At the HSE06 at r2SCAN's lattice level, a B atom occupying an Al lattice site complexed with a Ge atom occupying an Al lattice site (B_Al–Ge_Al) in aluminium nitride (charge +1, Cs symmetry, local vibrational mode: the 2nd highest of 2, in a phonon gap) (remark: its lab check passed, but had no case like this) shows a harmonic vibrational wavenumber of 610 cm^-1.

At the rev-vdW-DF2 level, the band of the W-O stretch of O bonded to Hf and three W (the 2nd highest in wavenumber of 3 such; one mode per cell) at the reacting site after the step HfCl4 → HfCl3* + Cl* on W(110) with O occupying threefold hollows at half-monolayer coverage, (2×1) (1.1 nm² per periodic cell) (remark: such values missed their lab check in r2SCAN+rVV10; the product may have lower forms) shows an ω_harm of 512 cm^-1.

According to rev-vdW-DF2, the band of the O-H stretch of OH bonded to Hf (one mode per cell) at the reacting site after the step Hf-O-H* + Hf(NMe2)4 → Hf-O-Hf(NMe2)3* + HNMe2 (earlier: HfCl4 binds at O-H and loses Cl as HCl, then H2O replaces the grafted group's Cl with OH, releasing HCl (three times)) on alpha-cristobalite SiO2 (101) surface carrying 4.9 × 10¹⁴ single silanols/cm² (1.6 nm² per periodic cell) (remark: such values missed their lab check in r2SCAN+rVV10; the product may have lower forms) has an ω_harm of 3737 cm^-1.

According to r2SCAN+rVV10, the band of the wag of NH2 bonded to two Hf (2 modes per cell) at the reacting site after the step N-H* + HfCl4 → N-HfCl3* + HCl on amine-functionalized monoclinic HfO2(001) (3.8 bridging NH2 per nm², 3.8 bridging OH per nm²) (1.1 nm² per periodic cell) (remark: such values missed their lab check in r2SCAN+rVV10; the product may have lower forms) has an ω_harm (intensity-weighted mean) of 798 cm^-1 and a harmonic vibrational frequency upon H-to-D isotopic substitution of 610 cm^-1.

At the HSE06 at r2SCAN's lattice level, a vacant Zr site complexed with H at an interstitial site (Va_Zr–H_i) in zircon-type ZrSiO4 (charge -3, C1 symmetry, local vibrational mode: the only one, mainly a stretch of O-H) shows a harmonic vibrational wavenumber of 3642 cm^-1.

At the rev-vdW-DF2 level, the band of the in-plane vibration of H bonded to three Mo (the lower in wavenumber of 2 such; one mode per cell) at the reacting site before the step OMe* + H* → MeOH (earlier: MeOH dissociates at a bond to H) on bare (110)-oriented Mo (1.1 nm² per periodic cell) (remark: such values missed their lab check in r2SCAN+rVV10) shows an ω_harm of 773 cm^-1.

At the r2SCAN+rVV10 level, the band of the skeletal bend at N bonded to two C and two Ru (mixed with the Hf-N stretch of N bonded to two C and Hf; motion of the slab's own bonds; the lower in wavenumber of 2 such; one mode per cell) at the reacting site after the step Hf(NMe2)4 → Hf(NMe2)3* + NMe2* on Ru(0001), with a quarter layer of O in hcp hollows (2×2) (1.0 nm² per periodic cell) (remark: such values missed their lab check in r2SCAN+rVV10; the product may have lower forms) shows an ω_harm of 310 cm^-1 and a harmonic vibrational frequency upon H-to-D isotopic substitution of 277 cm^-1.

According to GGA-PBEsol, the band of the skeletal bend at N bonded to two C and Hf (mixed with the skeletal bend at Hf bonded to three N and Si; 3 modes per cell) at the reacting site after the step Si-H* + Hf(NEtMe)4 → Si-Hf(NEtMe)3* + HNEtMe on dimerized 2×1 (100) surface of Si0.5Ge0.5 with one hydrogen atom chemisorbed on each dimer atom (1.2 nm² per periodic cell) (remark: one random arrangement of the alloy; the product may have lower forms) has an ω_harm (intensity-weighted mean) of 400 cm^-1.

According to rev-vdW-DF2, the band of the S-H stretch of hydrogen-bonded SH2 bonded to Zn (the higher in wavenumber of 2 such; one mode per cell) at the reacting site before the step S-H* + MoO2Cl2 → S-MoO2Cl* + HCl on ZB ZnS(110) at a coverage of 1 H2S per top-layer Zn (2/3 as H2S*, 1/3 as SH* + H*) (1.2 nm² per periodic cell) has an ω_harm of 2150 cm^-1.

According to HSE06 at r2SCAN's lattice, H at an interstitial site (H_i) in tetragonal tin(II) oxide (charge +1, C1 but nearly Cs symmetry, local vibrational mode: the 2nd highest of 3, a bend or wag of H across its bond to O) (remark: the structure may be metastable in r2SCAN) has a harmonic vibrational wavenumber of 1037 cm^-1.

At the PBEsol at r2SCAN's lattice level, an Al atom occupying a Zn lattice site complexed with a vacant Zn site (Al_Zn–Va_Zn) in zinc monoselenide (charge -1, Cs symmetry, local vibrational mode: the highest of 3, mainly a stretch of Se-Al) shows a harmonic vibrational frequency (64-site supercell, single k-point) of 369 cm^-1.

According to HSE, a substitutional Al impurity complexed with Li at an interstitial site (Al_Ge–Li_i) in germanium (at the measured lattice, charge 0, C3v symmetry, local vibrational mode: the 3rd highest of 4, 2-fold degenerate) has a harmonic vibrational frequency (64-site supercell, single k-point) of 352 cm^-1.

At the r²SCAN level, Cd on Ga's site next to Si on Ga's site in wurtzite GaN (P63mc) (charge 0, C1 symmetry, local vibrational mode: the 10th highest of 10 found about its light atoms, in a phonon gap) (remark: its lab check passed, but had no case like this; the defect has a further local mode, which wasn't calculated) shows a harmonic vibrational wavenumber of 388 cm^-1 and an ω_harm (defect ²⁸Si → ³⁰Si) of 382 cm^-1.

At the GGA-PBEsol level, the band of the bend of OH bonded to Ga and In (the highest in wavenumber of 4 such; one mode per cell) at the reacting site before the step O-H* + O-AlCl2* → (O)2AlCl* + HCl (earlier: AlCl3 monomer binds at O-H and loses Cl as HCl) on InGaZnO4 (amorphous, surface OH: 6.9 nm⁻²) (1.2 nm² per periodic cell) (remark: such values missed their lab check in r2SCAN+rVV10; one small patch, and a learned potential made the glass; other bonds also changed, which the equation doesn't show) shows an ω_harm of 1088 cm^-1.

According to r2SCAN+rVV10, the band of the Rh-N stretch of NH2 bonded to N and Rh (mixed with the skeletal bend at NH bonded to N and two Rh; one mode per cell) at the reacting site after the step N2H4 → NHNH2* + H* (N2H4 dissociates at a bond to H) on bare (111)-oriented Rh (1.0 nm² per periodic cell) (remark: such values missed their lab check in r2SCAN+rVV10; the product may have lower forms) has an ω_harm of 413 cm^-1 and a harmonic vibrational frequency upon H-to-D isotopic substitution of 383 cm^-1.

At the r2SCAN+rVV10 level, the band of the N-H stretch of weakly hydrogen-bonded NH bonded to two Si (9 modes per cell) on β-Si3N4(0001) with 6.0 F and 6.0 NH per nm² (1.5 nm² per periodic cell) (remark: such values missed their lab check in r2SCAN+rVV10) shows an ω_harm (intensity-weighted mean) of 3532 cm^-1 and a harmonic vibrational frequency upon H-to-D isotopic substitution of 2581 cm^-1.

According to RPBE at r2SCAN's lattice, an As antisite on the Ga site complexed with a B atom occupying a Ga lattice site (As_Ga–B_Ga) in gallium monoarsenide (charge +1, Cs symmetry, local vibrational mode: the highest of 3) has a harmonic vibrational frequency (64-site supercell, single k-point) of 539 cm^-1.

At the PBEsol at r2SCAN's lattice level, a Mg atom occupying a Ti lattice site complexed with H at an interstitial site (Mg_Ti–H_i) in antiferrodistortive strontium titanium trioxide (charge -1, Cs symmetry, local vibrational mode: the 2nd highest of 3, a bend or wag of H across its bond to O) (remark: the perfect host has unstable modes in r2SCAN) shows a harmonic vibrational wavenumber of 974 cm^-1.

According to r2SCAN+rVV10, the band of the symmetric Si-Cl stretch of Cl bonded to Si (one mode per cell) at the reacting site after the step SiCl2(g) → SiCl2* (at neighbouring atoms of two dimers in one row (bare Ge and bare Ge)) on clean Si(001)-(2×1) surface (2.4 nm² per periodic cell) (remark: the product may have lower forms) has an ω_harm of 509 cm^-1.

At the rev-vdW-DF2 level, the band of the O-H stretch of weakly hydrogen-bonded OH bonded to two Al (the higher in wavenumber of 2 such; 2 modes per cell) at the reacting site after the step Ru(chd)(CO)3 → Ru(chd)(CO)2* + CO (chd = 1,3-cyclohexadiene) on hydroxylated α-Al2O3(0001) surface with 15.3 bridging OH groups per nm² (1.4 nm² per periodic cell) (remark: such values missed their lab check in r2SCAN+rVV10; the product may have lower forms) shows an ω_harm (intensity-weighted mean) of 3724 cm^-1.

At the r2SCAN+rVV10 level, the band of the O-H stretch of weakly hydrogen-bonded OH bonded to three La (the lower in wavenumber of 2 such; one mode per cell) at the reacting site before the step O-H* + HfCl4 → O-HfCl3* + HCl on La2O3(0001) (hexagonal, hydroxylated, 10.0 OH/nm²) (1.2 nm² per periodic cell) (remark: such values missed their lab check in r2SCAN+rVV10; one of several forms of this termination) shows an ω_harm of 3719 cm^-1 and a harmonic vibrational frequency upon H-to-D isotopic substitution of 2706 cm^-1.

According to r²SCAN, an Al atom occupying a Si lattice site complexed with a Ti atom occupying a Hf lattice site (Al_Si–Ti_Hf) in zircon-type hafnium(IV) silicate (charge -1, Cs symmetry, local vibrational mode: the 2nd highest of 2, in a phonon gap) (remark: its lab check passed, but had no case like this) has a harmonic vibrational wavenumber of 782 cm^-1 and a harmonic frequency ω with an O atom 1.75 Å away from the defect's Al labeled as ¹⁸O instead of ¹⁶O of 758 cm^-1.

At the PBEsol at r2SCAN's lattice level, a Zr atom occupying an Y lattice site complexed with an O self-interstitial (Zr_Y–O_i) in bixbyite yttrium sesquioxide (charge -1, C1 symmetry, local vibrational mode: the 3rd highest of 3, mostly of atoms other than the defect's O) (remark: its lab check passed, but had no case like this; may lie within the host's longitudinal optical band) shows a harmonic vibrational wavenumber of 604 cm^-1.

At the HSE06 at r2SCAN's lattice level, Be on Ga's site next to interstitial H in CuAu-I ordered InGaAs2 (P-4m2) (In and Ga in alternate (001) planes (the real alloy is mostly random), charge 0, Cs symmetry, local vibrational mode: the 2nd highest of 6) (remark: the cell may be too small) shows a harmonic vibrational frequency (64-site supercell, single k-point) of 542 cm^-1.